First-principles data

Formula & Case & Theory & Remark & Result \\
\hline
wet-etch step in which H$_{3}$PO$_{4}$(aq) and H$_{3}$O⁺(aq) together cleave the B-O bond of B(OH)$_{2}$-OSi(OH)$_{3}$ (model cluster for borosilicate glass) & microsolvated by 3 additional H2O, c(preassociated etchant) = 1 mol/L, associative path & PBE0-D3(BJ)/SMD//B3LYP-D4 & this method missed its lab check & ΔG of the reactant complex vs. separated reactants (25 °C) 15.2 kJ mol⁻¹; G$_{rel}$ of the 1st TS (forming B–O bond, 25 °C, zero at separated reactants) 51.3 kJ mol⁻¹; Gibbs energy change from the separated reactants to the first intermediate (adduct) at 25 °C 35.5 kJ mol⁻¹; ΔG of the second intermediate vs. separated reactants (adduct, 25 °C) 58.5 kJ mol⁻¹; ΔG of the product complex vs. separated reactants (25 °C) 38.9 kJ mol⁻¹ \\
the aqueous cleavage of the Ge-O bond of Ge(OH)3-OGe(OH)3 (a cluster model of GeO2) by H3PO4 & no further explicit waters, etchant at 1 mol/L, associative path & r2SCAN-D4/SMD//B3LYP-D4 & this method missed its lab check & ΔG of the reactant complex vs. separated reactants (25 °C) -16.9 kJ mol⁻¹; Gibbs free energy of the first transition state (Ge-O bond formation and H transfer) relative to the separated reactants at 25 °C 16.1 kJ mol⁻¹; ΔG of the adduct intermediate with respect to the separate reactants at 25 °C 15.7 kJ mol⁻¹; free energy of the second transition state (Ge–O bond breaking) relative to the isolated reactants at 25 °C 18.9 kJ mol⁻¹; ΔG of the product complex vs. separated reactants (25 °C) -4.4 kJ mol⁻¹ \\
the aqueous cleavage of the Si-Si bond of SiH3-SiH3 (a cluster model of silicon) by HF2⁻ & 1 further explicit water, etchant at 1 mol/L, associative path & LC-ωPBE-D3(BJ)/SMD//B3LYP-D4 & this method missed its lab check; with so few waters the separated reactants lie too high, so the etchant seems too reactive & ΔG of the reactant complex vs. separated reactants (25 °C) 32.3 kJ mol⁻¹; ΔG of the adduct intermediate with respect to the separate reactants at 25 °C 67.3 kJ mol⁻¹; G(TS2) − G(separated reactants) for Si–Si breaking with 2 H transfers at 25 °C 111.1 kJ mol⁻¹; ΔG of the product complex vs. separated reactants (25 °C) -65.7 kJ mol⁻¹ \\
the aqueous oxidation of the Si-H bond of Si(GeH3)3-H (a cluster model of SiGe) by H2O2 with HF & 3 further explicit waters, etchant at 1 mol/L, its parts already together, one-step oxidation & ωB97M-V/C-PCM//B3LYP-D4 & this method missed its lab check & ΔG of the reactant complex vs. separated reactants (25 °C) 39.6 kJ mol⁻¹; Gibbs free energy of activation relative to the separated reactants at 25 °C (Si–O and H–O forming, Si–H and O–O breaking, 4 H transferred) 149.1 kJ mol⁻¹; ΔG of the product complex vs. separated reactants (25 °C) -378.4 kJ mol⁻¹ \\
the aqueous cleavage of the Si-N bond of Si(OSiH3)2(NH2)-NHSiH3 (a cluster model of silicon oxynitride) by F⁻ with NH4⁺ & 3 further explicit waters, etchant at 1 mol/L, its parts already together, associative path & PBE0-D3(BJ)/SMD//B3LYP-D4 & this method missed its lab check & ΔG of the reactant complex vs. separated reactants (25 °C) 23.7 kJ mol⁻¹; G$_{rel}$ of the 1st TS (forming Si–F bond, 25 °C, zero at separated reactants) 42.0 kJ mol⁻¹; Gibbs energy change from the separated reactants to the first intermediate (adduct) at 25 °C 24.2 kJ mol⁻¹; ΔG(separated reactants → TS2) at 25 °C (H transfer) 23.1 kJ mol⁻¹; ΔG of the second intermediate vs. separated reactants (adduct, 25 °C) 8.9 kJ mol⁻¹; G$_{rel}$ of the 3rd TS (Si-O bond-forming step, T = 25 °C, zero at separated reactants) 47.7 kJ mol⁻¹ \\
neutral In–P bond hydrolysis in In(OH)$_{2}$(H$_{2}$O)–PH$_{2}$ (InP cluster model) in water & pure-water hydrolysis, 6 explicit water molecules added & ωB97M-V/SMD//B3LYP-D4 & this method missed its lab check; includes the metal's uptake of water; the metal may hold too few waters & ΔG of the reactant complex vs. separated reactants (25 °C) -19.1 kJ mol⁻¹; ΔG‡ of the first step (H transfer) measured from the separated reactants at 25 °C 77.3 kJ mol⁻¹; G(intermediate) − G(separated reactants) at 25 °C (bond intact, no new metal-bound group other than water) 15.8 kJ mol⁻¹; ΔG of the product complex vs. separated reactants (25 °C) 9.1 kJ mol⁻¹ \\
Si–O cleavage reaction Si(CH$_{3}$)(OH)$_{2}$–OSi(OH)$_{3}$ + OH⁻ + N(CH$_{3}$)$_{4}$⁺ in water (cluster model of low-κ OSG) & microsolvated by 3 additional H2O, c(preassociated etchant) = 1 mol/L, associative path & r2SCAN-D4/SMD//B3LYP-D4 & this method missed its lab check & ΔG of the reactant complex vs. separated reactants (25 °C) -38.0 kJ mol⁻¹; G$_{rel}$ of the 1st TS (forming Si–O bond, 25 °C, zero at separated reactants) 23.5 kJ mol⁻¹; ΔG of the adduct intermediate with respect to the separate reactants at 25 °C 11.6 kJ mol⁻¹; free energy of the second transition state (Si–O bond breaking) relative to the isolated reactants at 25 °C 36.1 kJ mol⁻¹; ΔG of the product complex vs. separated reactants (25 °C) -26.8 kJ mol⁻¹ \\
acid hydrolysis of the Si-O bond in SiF$_{3}$-OB(OH)$_{2}$ (a borosilicate glass cluster model) with H$_{3}$O⁺ in aqueous solution & 3 additional explicit water molecules, 1 M etchant, associative mechanism & r2SCAN-D4/SMD//B3LYP-D4 & this method missed its lab check; probably too high, as the hydronium must stay beside the bond & ΔG of the reactant complex vs. separated reactants (25 °C) 36.6 kJ mol⁻¹; ΔG(separated reactants → TS2) at 25 °C (H transfer) 46.1 kJ mol⁻¹; ΔG(separated reactants → adduct IM3) at 25 °C 41.7 kJ mol⁻¹ \\
water attack on SiH(SiH$_{3}$)(OH)-H (a cluster analogue of silicon) with Si–H bond rupture in aqueous media & associative mechanism, in pure water, 3 extra water molecules treated explicitly & DLPNO-CCSD(T)/CBS//B3LYP-D4 plus ωB97M-V/SMD solvation & this method missed its lab check & ΔG of the reactant complex vs. separated reactants (25 °C) 18.2 kJ mol⁻¹; ΔG of the adduct intermediate with respect to the separate reactants at 25 °C 105.2 kJ mol⁻¹; ΔG(TS2, Si–H cleavage + H transfer) vs. separated reactants at 25 °C 114.7 kJ mol⁻¹; ΔG of the product complex vs. separated reactants (25 °C) -69.7 kJ mol⁻¹ \\
wet-etch step in which H$_{3}$PO$_{4}$ in water breaks the Al-O bond of the Al$_{2}$O$_{3}$ cluster model Al(OH)$_{2}$(H$_{2}$O)-OAl(OH)$_{2}$(H$_{2}$O) & 3 additional explicit water molecules, 1 M etchant, pathway in which the metal first binds the incoming group & PBE0-D3(BJ)/SMD//B3LYP-D4 & this method missed its lab check; includes the metal's uptake of water; the metal may hold too few waters; forms with a further bridge, which can be much lower, were left out & ΔG of the reactant complex vs. separated reactants (25 °C) -46.1 kJ mol⁻¹; G$_{rel}$ of the 1st TS (forming Al–O bond, 25 °C, zero at separated reactants) -18.6 kJ mol⁻¹ \\
Si-H bond of Si(SiH$_{3}$)$_{2}$(OH)-H, a cluster model of Si, cleaved in water by OH⁻ with N(CH$_{3}$)$_{4}$⁺ & microsolvated by 3 additional H2O, c(preassociated etchant) = 1 mol/L, associative path & ωB97M-V/C-PCM//B3LYP-D4 & this method missed its lab check & ΔG of the reactant complex vs. separated reactants (25 °C) -24.6 kJ mol⁻¹; Gibbs free energy of the first transition state (Si-O bond formation and H transfer) relative to the separated reactants at 25 °C 25.8 kJ mol⁻¹; Gibbs energy change from the separated reactants to the first intermediate (adduct) at 25 °C -9.0 kJ mol⁻¹; G(INT2) − G(separated reactants) at 25 °C (bond broken, new group on the center) 3.6 kJ mol⁻¹; ΔG of the product complex vs. separated reactants (25 °C) -104.9 kJ mol⁻¹ \\
splitting of the silicon–chlorine bond of Si(SiH$_{3}$)$_{3}$–Cl (a cluster mimicking silicon etched with a halogen) by HF$_{2}$⁻ in water & etchant at 1 mol/L, no additional explicit waters, associative path & PBE0-D3(BJ)/SMD//B3LYP-D4 & this method missed its lab check; with so few waters the separated reactants lie too high, so the etchant seems too reactive & ΔG of the reactant complex vs. separated reactants (25 °C) 30.8 kJ mol⁻¹; ΔG of the adduct intermediate with respect to the separate reactants at 25 °C -7.6 kJ mol⁻¹; ΔG of the product complex vs. separated reactants (25 °C) -22.2 kJ mol⁻¹ \\
Ge(OH)$_{3}$-GeH$_{3}$ as a germanium cluster model, Ge-Ge bond oxidized by H$_{2}$O$_{2}$(aq) with NH$_{3}$(aq) & 1 mol dm⁻³ preassociated etchant, 3 further water molecules treated explicitly, oxidation in more than one elementary step & r2SCAN-D4/SMD//B3LYP-D4 & this method missed its lab check & ΔG of the reactant complex vs. separated reactants (25 °C) 16.9 kJ mol⁻¹; Gibbs free energy of the first transition state (Ge-O bond formation and H transfer) relative to the separated reactants at 25 °C 28.5 kJ mol⁻¹; ΔG of the adduct intermediate with respect to the separate reactants at 25 °C 27.4 kJ mol⁻¹; relative free energy ΔG of transition state 2 (2 H transfers accompanying Ge–O formation and rupture of Ge–Ge and O–O) at 25 °C with the separated reactants taken as zero 47.2 kJ mol⁻¹; ΔG of the product complex vs. separated reactants (25 °C) -340.9 kJ mol⁻¹ \\
aqueous-phase scission of the Si-O linkage by H$_{3}$PO$_{4}$ with H$_{3}$O⁺ in the Si(CH$_{3}$)$_{2}$(OH)-OSi(OH)$_{3}$ cluster representing a low-κ organosilicate dielectric & microsolvated by 3 additional H2O, c(preassociated etchant) = 1 mol/L, associative path & ωB97M-V/SMD//B3LYP-D4 & this method missed its lab check & ΔG of the reactant complex vs. separated reactants (25 °C) 20.4 kJ mol⁻¹; G$_{rel}$ of the 1st TS (forming Si–O bond, 25 °C, zero at separated reactants) 56.8 kJ mol⁻¹; ΔG of the adduct intermediate with respect to the separate reactants at 25 °C 46.5 kJ mol⁻¹; G$_{rel}$ of the second TS (Si–O bond rupture with 2 H transfers, 25 °C, isolated reactants = 0) 97.6 kJ mol⁻¹; ΔG of the product complex vs. separated reactants (25 °C) 19.5 kJ mol⁻¹ \\
HF/H$_{3}$PO$_{4}$ attack on the Si–O bond of Si(NH$_{2}$)$_{3}$–OSiH$_{3}$ (SiON cluster model) in water & microsolvated by 3 additional H2O, c(preassociated etchant) = 1 mol/L, associative path & PBE0-D3(BJ)/SMD//B3LYP-D4 & this method missed its lab check & ΔG of the reactant complex vs. separated reactants (25 °C) -17.2 kJ mol⁻¹; Gibbs free energy of the first transition state (Si-F bond formation and H transfer) relative to the separated reactants at 25 °C -6.2 kJ mol⁻¹; Gibbs energy change from the separated reactants to the first intermediate (adduct) at 25 °C -64.0 kJ mol⁻¹; ΔG(separated reactants → TS2) at 25 °C (H transfer) -64.8 kJ mol⁻¹; ΔG of the second intermediate vs. separated reactants (adduct, 25 °C) -83.7 kJ mol⁻¹; ΔG(separated reactants → adduct IM3) at 25 °C -61.1 kJ mol⁻¹ \\
reaction of Si(NH$_{2}$)F$_{2}$-NHSiH$_{3}$ (Si3N4 cluster model) with two HF in water to break the Si–N bond & microsolvated by 3 additional H2O, c(preassociated etchant) = 1 mol/L, associative path & DLPNO-CCSD(T)/CBS//B3LYP-D4 plus ωB97M-V/SMD solvation & this method missed its lab check & ΔG of the reactant complex vs. separated reactants (25 °C) 35.6 kJ mol⁻¹; G$_{rel}$ of the 1st TS (forming Si–F bond, 25 °C, zero at separated reactants) 38.8 kJ mol⁻¹; Gibbs energy change from the separated reactants to the first intermediate (adduct) at 25 °C -41.0 kJ mol⁻¹; ΔG‡ of TS2 (Si–F bond making with H transfer, 25 °C) measured from the separated reactants -17.2 kJ mol⁻¹; ΔG of the second intermediate vs. separated reactants (adduct, 25 °C) -38.9 kJ mol⁻¹; ΔG(separated reactants → adduct IM3) at 25 °C -120.7 kJ mol⁻¹ \\
HF/H$_{3}$PO$_{4}$ attack on the Si–O bond of Si(NH$_{2}$)(OH)$_{2}$–OSiH$_{3}$ (SiON cluster model) in water & microsolvated by 3 additional H2O, c(preassociated etchant) = 1 mol/L, associative path & LC-ωPBE-D3(BJ)/SMD//B3LYP-D4 & this method missed its lab check & ΔG of the reactant complex vs. separated reactants (25 °C) -7.8 kJ mol⁻¹; G$_{rel}$ of the 1st TS (forming Si–F bond, 25 °C, zero at separated reactants) 14.3 kJ mol⁻¹; ΔG of the adduct intermediate with respect to the separate reactants at 25 °C -30.1 kJ mol⁻¹; G$_{rel}$ of the second TS (Si–O bond rupture with 2 H transfers, 25 °C, isolated reactants = 0) 20.3 kJ mol⁻¹; ΔG of the product complex vs. separated reactants (25 °C) 12.6 kJ mol⁻¹ \\
hydrolytic cleavage of Si(CH$_{3}$)(OH)$_{2}$-OH (model cluster for low-k SiOCH) at its Si–O bond with the aid of H$_{3}$PO$_{4}$ in aqueous medium & 3 additional explicit water molecules, 1 M etchant, associative mechanism & LC-ωPBE-D3(BJ)/SMD//B3LYP-D4 & this method missed its lab check & ΔG of the reactant complex vs. separated reactants (25 °C) 19.6 kJ mol⁻¹; ΔG of the adduct intermediate with respect to the separate reactants at 25 °C 80.7 kJ mol⁻¹; G$_{rel}$ of the second TS (Si–O bond rupture with 2 H transfers, 25 °C, isolated reactants = 0) 81.3 kJ mol⁻¹; ΔG of the product complex vs. separated reactants (25 °C) 21.1 kJ mol⁻¹ \\
aqueous cleavage of the Si-O bond of Si((CH2)3NH2)(OH)2-OSiH3 (a cluster model of a low-k film or a silane's monolayer) by acid hydrolysis with H3O⁺ & 3 additional explicit water molecules, 1 M etchant, associative mechanism & LC-ωPBE-D3(BJ)/SMD//B3LYP-D4 & this method missed its lab check & ΔG of the reactant complex vs. separated reactants (25 °C) -28.5 kJ mol⁻¹; Gibbs energy change from the separated reactants to the first intermediate (adduct) at 25 °C 22.6 kJ mol⁻¹; ΔG of the second intermediate vs. separated reactants (adduct, 25 °C) 61.2 kJ mol⁻¹; ΔG of the product complex vs. separated reactants (25 °C) -10.6 kJ mol⁻¹ \\
the aqueous cleavage of the Si-O bond of Si(OH)3-OSiH3 (a cluster model of SiO2) by OH⁻ & 6 further explicit waters, etchant at 1 mol/L, associative path & r2SCAN-D4/SMD//B3LYP-D4 & this method missed its lab check & ΔG of the reactant complex vs. separated reactants (25 °C) -21.9 kJ mol⁻¹; Gibbs free energy of the first transition state (Si-O bond formation and H transfer) relative to the separated reactants at 25 °C 34.2 kJ mol⁻¹; ΔG of the adduct intermediate with respect to the separate reactants at 25 °C 2.8 kJ mol⁻¹; free energy of the second transition state (Si–O bond breaking) relative to the isolated reactants at 25 °C 23.5 kJ mol⁻¹; ΔG of the product complex vs. separated reactants (25 °C) -27.8 kJ mol⁻¹ \\
the aqueous cleavage of the Si-N bond of Si(NH2)2(OH)-NH2 (a cluster model of silicon nitride) by HF2⁻ with NH4⁺ & 3 further explicit waters, etchant at 1 mol/L, its parts already together, associative path & ωB97M-V/C-PCM//B3LYP-D4 & this method missed its lab check & ΔG of the reactant complex vs. separated reactants (25 °C) 4.1 kJ mol⁻¹; G$_{rel}$ of the 1st TS (forming Si–F bond, 25 °C, zero at separated reactants) 26.9 kJ mol⁻¹; ΔG of the adduct intermediate with respect to the separate reactants at 25 °C -26.0 kJ mol⁻¹; free energy of the second transition state (Si–N bond breaking) relative to the isolated reactants at 25 °C -18.7 kJ mol⁻¹; ΔG of the product complex vs. separated reactants (25 °C) -97.4 kJ mol⁻¹ \\
aqueous-phase Sn–O bond breaking by the HF$_{2}$⁻ anion in tin silicate modeled by the SnF$_{3}$-OSi(OH)$_{3}$ cluster & 3 additional explicit water molecules, 1 M etchant, pathway in which the metal first binds the incoming group & r2SCAN-D4/SMD//B3LYP-D4 & this method missed its lab check; includes the metal's uptake of water; the metal may hold too few waters; forms with a further bridge, which can be much lower, were left out & ΔG of the reactant complex vs. separated reactants (25 °C) -150.2 kJ mol⁻¹; G$_{rel}$ of the 1st TS (forming Sn–F bond, 25 °C, zero at separated reactants) -95.5 kJ mol⁻¹; Gibbs free energy at 25 °C of intermediate Int1 (after the metal binds a new ligand other than water, before bond cleavage) referenced to the infinitely separated reactants -164.3 kJ mol⁻¹; ΔG‡ of TS2 (Sn–F bond making with H transfer, 25 °C) measured from the separated reactants -110.8 kJ mol⁻¹; G(INT2) − G(separated reactants) at 25 °C (bond intact, new non-aqua ligand on the metal) -176.5 kJ mol⁻¹; ΔG(TS3, 2 H transfers) vs. separated reactants at 25 °C -178.6 kJ mol⁻¹ \\
aqueous Si–N cleavage of the Si(NH$_{2}$)(OH)$_{2}$-N(SiH$_{3}$)$_{2}$ cluster model of SiN_x with water as the reactant and NH$_{3}$ as the promoter & 3 additional explicit water molecules, 1 M etchant, associative mechanism & r2SCAN-D4/SMD//B3LYP-D4 & this method missed its lab check & ΔG of the reactant complex vs. separated reactants (25 °C) 2.9 kJ mol⁻¹; Gibbs free energy of the first transition state (Si-O bond formation and H transfer) relative to the separated reactants at 25 °C 43.1 kJ mol⁻¹; Gibbs energy change from the separated reactants to the first intermediate (adduct) at 25 °C 40.2 kJ mol⁻¹; ΔG(separated reactants → TS2) at 25 °C (H transfer) 46.9 kJ mol⁻¹; ΔG of the second intermediate vs. separated reactants (adduct, 25 °C) 0.8 kJ mol⁻¹; ΔG(separated reactants → adduct IM3) at 25 °C 45.7 kJ mol⁻¹ \\
solution-phase Si-Si bond oxidation of SiH(SiH$_{3}$)$_{2}$-SiH$_{3}$ (Si cluster model, oxidizer: H$_{2}$O$_{2}$, solvent: water) & concerted (one-step) oxidation with 1 M etchant and no further explicit water molecules & DLPNO-CCSD(T)/CBS//B3LYP-D4 plus ωB97M-V/SMD solvation & this method missed its lab check & ΔG of the reactant complex vs. separated reactants (25 °C) 25.2 kJ mol⁻¹; Gibbs free energy of activation from the separated reactants, 2 × Si–O formed, Si–Si and O–O broken, T = 25 °C 170.7 kJ mol⁻¹; ΔG of the product complex vs. separated reactants (25 °C) -471.3 kJ mol⁻¹ \\
the aqueous oxidation of the Si-Si bond of Si(SiH3)(OH)2-SiH3 (a cluster model of silicon) by HOCl & 3 further explicit waters, etchant at 1 mol/L, one-step oxidation & ωB97M-V/SMD//B3LYP-D4 & this method missed its lab check & ΔG of the reactant complex vs. separated reactants (25 °C) 22.1 kJ mol⁻¹; Gibbs energy of the transition state relative to the separated reactants (2 Si-O bonds form, Si-Si breaks, O-Cl breaks and 2 H transfers, 25 °C) 74.0 kJ/mol; ΔG of the product complex vs. separated reactants (25 °C) -464.3 kJ mol⁻¹ \\
oxidation of the Si-Si bond in the SiH$_{3}$-SiH$_{3}$ cluster (a model for silicon) by Br$_{2}$ in aqueous medium & oxidation by a one-step mechanism, 1 mol dm⁻³ etchant, 3 explicit water molecules added & ωB97M-V/C-PCM//B3LYP-D4 & this method missed its lab check & ΔG of the reactant complex vs. separated reactants (25 °C) 39.9 kJ mol⁻¹; Gibbs energy of the transition state relative to the separated reactants (Si-O forms, Si-Br forms, Si-Si breaks and Br-Br breaks, 25 °C) 90.1 kJ/mol; ΔG of the product complex vs. separated reactants (25 °C) -281.7 kJ mol⁻¹ \\
wet-etch step in which H$_{3}$PO$_{4}$ in water breaks the Cd-Se bond of the CdSe cluster model Cd(OH)(H$_{2}$O)$_{2}$-SeH & 3 additional explicit water molecules, 1 M etchant, direct pathway without adduct formation & LC-ωPBE-D3(BJ)/SMD//B3LYP-D4 & this method missed its lab check; includes the metal's uptake of water; the metal may hold too few waters & ΔG of the reactant complex vs. separated reactants (25 °C) -55.8 kJ mol⁻¹; Gibbs energy of the transition state relative to the separated reactants (2 Cd-O bonds form and Cd-Se breaks, 25 °C) -8.1 kJ/mol; ΔG of the product complex vs. separated reactants (25 °C) -19.9 kJ mol⁻¹ \\
cleavage of the Si-C bond in SiF$_{3}$-C$_{2}$H$_{5}$ by aqueous F⁻, a cluster model for as-deposited and plasma-treated low-k dielectrics & 3 additional explicit water molecules, 1 M etchant, associative mechanism & DLPNO-CCSD(T)/CBS//B3LYP-D4 plus ωB97M-V/SMD solvation & this method missed its lab check & ΔG of the reactant complex vs. separated reactants (25 °C) 38.3 kJ mol⁻¹; Gibbs energy of the first transition state relative to the separated reactants (Si-F forms and Si-O forms, 25 °C) 96.3 kJ/mol; ΔG of the adduct intermediate with respect to the separate reactants at 25 °C 29.5 kJ mol⁻¹; free energy of the second transition state (Si–C bond breaking and hydrogen transfer) relative to the isolated reactants at 25 °C 133.8 kJ mol⁻¹; ΔG of the product complex vs. separated reactants (25 °C) -110.5 kJ mol⁻¹ \\
combined attack of HF and H$_{3}$O⁺ on a Si(OSiH$_{3}$)(OH)$_{2}$-OH cluster representing SiO$_{2}$ with Si–O bond rupture in aqueous medium & microsolvated by 3 additional H2O, c(preassociated etchant) = 1 mol/L, associative path & LC-ωPBE-D3(BJ)/SMD//B3LYP-D4 & this method missed its lab check & ΔG of the reactant complex vs. separated reactants (25 °C) 27.1 kJ mol⁻¹ \\
aqueous cleavage of the Si-O bond of Si(SiH3)3-OH (a cluster model of silicon) by water (helped by H3PO4) & 3 additional explicit water molecules, 1 M etchant, direct pathway without adduct formation & ωB97M-V/SMD//B3LYP-D4 & this method missed its lab check & ΔG of the reactant complex vs. separated reactants (25 °C) 17.1 kJ mol⁻¹; ΔG$_{TS}$ vs. isolated reactants (Si–O formation + Si–O scission + 2 H transfers, T = 25 °C) 73.2 kJ mol⁻¹; ΔG of the product complex vs. separated reactants (25 °C) 19.1 kJ mol⁻¹ \\
HF/HCl attack on the Si–N bond of Si(OSiH$_{3}$)$_{3}$–NHSiH$_{3}$ (SiON cluster model) in water & microsolvated by 3 additional H2O, c(preassociated etchant) = 1 mol/L, associative path & ωB97M-V/SMD//B3LYP-D4 & this method missed its lab check & ΔG of the reactant complex vs. separated reactants (25 °C) 17.8 kJ mol⁻¹; ΔG‡(TS1) relative to separated reactants (Si–F formation + 2 H transfers, 25 °C) 33.9 kJ mol⁻¹; ΔG of the adduct intermediate with respect to the separate reactants at 25 °C -6.9 kJ mol⁻¹; free energy of the second transition state (Si–N bond breaking) relative to the isolated reactants at 25 °C 8.7 kJ mol⁻¹; ΔG of the product complex vs. separated reactants (25 °C) -64.0 kJ mol⁻¹ \\
the aqueous cleavage of the Si-Si bond of SiHF2-SiH3 (a cluster model of silicon) by F⁻ with NH4⁺ & 3 further explicit waters, etchant at 1 mol/L, its parts already together, associative path & ωB97M-V/SMD//B3LYP-D4 & this method missed its lab check & ΔG of the reactant complex vs. separated reactants (25 °C) 21.5 kJ mol⁻¹; Gibbs energy of the first transition state relative to the separated reactants (Si-F forms and Si-O forms, 25 °C) 51.5 kJ/mol; Gibbs energy change from the separated reactants to the first intermediate (adduct) at 25 °C 12.0 kJ mol⁻¹; Gibbs energy change from the separated reactants to transition state 2 (Si–Si bond scission) at 25 °C 52.4 kJ mol⁻¹; G(INT2) − G(separated reactants) at 25 °C (bond broken, new group on the center) 34.4 kJ mol⁻¹; ΔG of the product complex vs. separated reactants (25 °C) -138.8 kJ mol⁻¹ \\